Computed values

Na adatom on Ir(100)
functional: transition-state theory on RPBE with r2SCAN+rVV10's prefactor
remark: the same calculation in r2SCAN+rVV10 missed its lab check on barriers
k_hop per path along the easiest direction (T = 25 °C): 1.3e+10 s⁻¹
k_hop per path along the easiest direction (T = 100 °C): 3.7e+10 s⁻¹

a single Ta adatom on Pt(111) under 1.5% of biaxial compression
functional: transition-state theory on PBEsol with r2SCAN+rVV10's prefactor
remark: not checked against measurements
k_hop per path along the easiest direction (T = 25 °C): 3.2e+09 s⁻¹
k_hop per path along the easiest direction (T = 100 °C): 1.3e+10 s⁻¹
k_hop per path along the easiest direction (T = 250 °C): 6.2e+10 s⁻¹
k_hop per path along the easiest direction (T = 400 °C): 1.5e+11 s⁻¹

Sn adatom on Rh(111)
functional: transition-state theory on RPBE with PBEsol's prefactor
remark: the same calculation in r2SCAN+rVV10 missed its lab check on barriers; only a scale, as the barrier is under 3 kT
k_hop per path along the easiest direction (T = 250 °C): 1.3e+11 s⁻¹
k_hop per path along the easiest direction (T = 400 °C): 2.3e+11 s⁻¹

a single S adatom on W(100)
functional: transition-state theory on r2SCAN+rVV10
remark: this method missed its lab check on barriers; the slab's magnetism may be an artefact
k_hop per path along the easiest direction (T = 25 °C): 0.49 s⁻¹
k_hop per path along the easiest direction (T = 100 °C): 210 s⁻¹
k_hop per path along the easiest direction (T = 250 °C): 200000 s⁻¹
k_hop per path along the easiest direction (T = 400 °C): 9e+06 s⁻¹

a single Au adatom on bare monoclinic HfO2(-111)
functional: transition-state theory on HSE06//r2SCAN+rVV10 with r2SCAN+rVV10's prefactor
remark: the same calculation in r2SCAN+rVV10 missed its lab check on barriers
k_hop per path along the easiest direction (T = 25 °C): 2.7e+07 s⁻¹
k_hop per path along the easiest direction (T = 100 °C): 2.6e+08 s⁻¹
k_hop per path along the easiest direction (T = 250 °C): 3.4e+09 s⁻¹
k_hop per path along the easiest direction (T = 400 °C): 1.4e+10 s⁻¹

isolated Zn adatom on a 1T-ZrS2 monolayer
functional: transition-state theory on rev-vdW-DF2 with r2SCAN+rVV10's prefactor
remark: the same calculation in r2SCAN+rVV10 missed its lab check on barriers; only a scale, as the barrier is under 3 kT
k_hop per path along the easiest direction (T = 25 °C): 1.2e+12 s⁻¹
k_hop per path along the easiest direction (T = 100 °C): 1.8e+12 s⁻¹
k_hop per path along the easiest direction (T = 250 °C): 2.8e+12 s⁻¹
k_hop per path along the easiest direction (T = 400 °C): 3.7e+12 s⁻¹

Al adatom on Zr(0001)
functional: transition-state theory on r2SCAN+rVV10 with PBEsol's prefactor
remark: this method missed its lab check on barriers; the slab's magnetism may be an artefact; only a scale, as the barrier is under 3 kT
k_hop per path along the easiest direction (T = 400 °C): 2.7e+11 s⁻¹

isolated Mn adatom on strained Ru(0001) (in-plane ε_xx = ε_yy = −1.5%)
functional: transition-state theory on RPBE with r2SCAN+rVV10's prefactor
remark: not checked against measurements
k_hop per path along the easiest direction (T = 25 °C): 9.4e+09 s⁻¹
k_hop per path along the easiest direction (T = 100 °C): 2.8e+10 s⁻¹
k_hop per path along the easiest direction (T = 250 °C): 9.7e+10 s⁻¹

V adatom on Au(111)
functional: transition-state theory on r2SCAN+rVV10
remark: this method missed its lab check on barriers; only a scale, as the barrier is under 3 kT
k_hop per path along the easiest direction (T = 25 °C): 7.8e+11 s⁻¹
k_hop per path along the easiest direction (T = 100 °C): 9.9e+11 s⁻¹
k_hop per path along the easiest direction (T = 250 °C): 1.3e+12 s⁻¹
k_hop per path along the easiest direction (T = 400 °C): 1.5e+12 s⁻¹

a single Na adatom on Si(100)-(2×1), with one Cl on each dimer atom
functional: transition-state theory on PBEsol with r2SCAN+rVV10's prefactor
remark: the same calculation in r2SCAN+rVV10 missed its lab check on barriers
k_hop per path along the easiest direction (T = 25 °C): 280 s⁻¹
k_hop per path along the easiest direction (T = 100 °C): 26000 s⁻¹
k_hop per path along the easiest direction (T = 250 °C): 4.5e+06 s⁻¹
k_hop per path along the easiest direction (T = 400 °C): 7.9e+07 s⁻¹

a single Ni adatom on Al(111) under 3% of biaxial compression
functional: transition-state theory on PBEsol with r2SCAN+rVV10's prefactor
remark: not checked against measurements; only a scale, as the barrier is under 3 kT
k_hop per path along the easiest direction (T = 100 °C): 2.3e+11 s⁻¹
k_hop per path along the easiest direction (T = 250 °C): 4.8e+11 s⁻¹
k_hop per path along the easiest direction (T = 400 °C): 7.3e+11 s⁻¹

a single Ag adatom on monolayer WS2 under 3% of biaxial tension
functional: transition-state theory on rev-vdW-DF2 with r2SCAN+rVV10's prefactor
remark: the same calculation in r2SCAN+rVV10 missed its lab check on barriers; only a scale, as the barrier is under 3 kT
k_hop per path along the easiest direction (T = 25 °C): 9.3e+10 s⁻¹
k_hop per path along the easiest direction (T = 100 °C): 1.4e+11 s⁻¹
k_hop per path along the easiest direction (T = 250 °C): 2.4e+11 s⁻¹
k_hop per path along the easiest direction (T = 400 °C): 3.2e+11 s⁻¹

Os/β-Si3N4(0001) (single adatom, clean surface)
functional: transition-state theory on rev-vdW-DF2 with r2SCAN+rVV10's prefactor
remark: the same calculation in r2SCAN+rVV10 missed its lab check on barriers; the surface is metastable, as it has a lower form
k_hop per path along the easiest direction (T = 25 °C): 2.6e-37 s⁻¹
k_hop per path along the easiest direction (T = 100 °C): 2.1e-27 s⁻¹
k_hop per path along the easiest direction (T = 250 °C): 4.1e-16 s⁻¹
k_hop per path along the easiest direction (T = 400 °C): 7.4e-10 s⁻¹

isolated Au adatom on single-layer MoTe2
functional: transition-state theory on HSE06//r2SCAN+rVV10 with r2SCAN+rVV10's prefactor
remark: the same calculation in r2SCAN+rVV10 missed its lab check on barriers; only a scale, as the barrier is under 3 kT
k_hop per path along the easiest direction (T = 400 °C): 1.4e+11 s⁻¹

W adatom on Nb(100)
functional: transition-state theory on RPBE with r2SCAN+rVV10's prefactor
remark: the same calculation in r2SCAN+rVV10 missed its lab check on barriers
k_hop per path along the easiest direction (T = 25 °C): 1.1e-11 s⁻¹
k_hop per path along the easiest direction (T = 100 °C): 5.7e-07 s⁻¹
k_hop per path along the easiest direction (T = 250 °C): 0.14 s⁻¹
k_hop per path along the easiest direction (T = 400 °C): 130 s⁻¹

isolated Os adatom on a 1T-HfS2 monolayer
functional: transition-state theory on rev-vdW-DF2
remark: the same calculation in r2SCAN+rVV10 missed its lab check on barriers; assumes that the spin changes freely along the path; the prefactor is assumed, and may be tenfold off
k_hop per path along the easiest direction (T = 25 °C): 1900 s⁻¹
k_hop per path along the easiest direction (T = 100 °C): 190000 s⁻¹
k_hop per path along the easiest direction (T = 250 °C): 4.1e+07 s⁻¹
k_hop per path along the easiest direction (T = 400 °C): 8.5e+08 s⁻¹